DFT results

We ran OFR2 on Ti$_5$Al$_2$C$_2$N (R-3m) and found that its D(E) averaged from about 0.2 eV below to about 0.2 eV above E$_F$ is 0.408 states/eV per atom.
When Mg$_2$HfAl (P4/mmm) is calculated with r2SCAN meta-GGA, the D(E) averaged from about 0.2 eV below to about 0.2 eV above E$_F$ is 0.400 states/eV per atom and the ⟨v$_F$⟩ is 5.695 10⁵ m/s.
We ran DFT (PBEsol) on Sn3Pb2Si3 (P3m1) (on the lattice of Sn3Ge2Si3) and found that its D(E) averaged from about 0.2 eV below to about 0.2 eV above E$_F$ is 0.141 states/eV per atom.
We ran DFT-LDA on SnSi2 (P6/mmm) and found that its D(E) averaged from about 0.2 eV below to about 0.2 eV above E$_F$ is 0.530 states/eV per atom and its ⟨v$_F$⟩ is 11.79 10⁵ m/s.
We ran DFT (PBEsol) on HgCdTeSe (P4/mmm) and found that its D(E) averaged from about 0.2 eV below to about 0.2 eV above E$_F$ is 0.380 states/eV per atom and its ⟨v$_F$⟩ is 6.815 10⁵ m/s.
When In$_3$IrO (R-3c) is calculated with DFT (PBEsol), the D(E) averaged from about 0.2 eV below to about 0.2 eV above E$_F$ is 0.253 states/eV per atom.
When AlBiTe (Cmc2$_1$) (lattice fixed to that of AlBiSe) is calculated with HSE06 hybrid DFT, the D(E) averaged from about 0.2 eV below to about 0.2 eV above E$_F$ is 0.179 states/eV per atom.
When rutile WO2 (P42/mnm) (-1% biaxial strain in the (100) plane) is calculated with HSE06 hybrid DFT, the D(E) averaged from about 0.2 eV below to about 0.2 eV above E$_F$ is 0.141 states/eV per atom.
We ran WC on Co$_5$GaAl$_4$ (P4/mmm) and found that its D(E) averaged from about 0.2 eV below to about 0.2 eV above E$_F$ is 0.504 states/eV per atom.
When Sc$_2$Rh$_4$PbAl (P4/mmm) is calculated with vdW-DF3-opt1, the D(E) averaged from about 0.2 eV below to about 0.2 eV above E$_F$ is 0.301 states/eV per atom.
When Ca$_5$PdAu$_4$ (P4/mmm) is calculated with HSE06 hybrid DFT (remark: doubtful: the k-mesh, or the interpolation on it, may be too coarse), the D(E) averaged from about 0.2 eV below to about 0.2 eV above E$_F$ is 0.454 states/eV per atom.
When ReFeGe (P63/mmc) is calculated with DFT (PBEsol), the D(E) averaged from about 0.2 eV below to about 0.2 eV above E$_F$ is 1.301 states/eV per atom, the spin polarization near E$_F$ is -1.70 % and the largest atomic spin magnetic moment is 1.325 Bohr magnetons.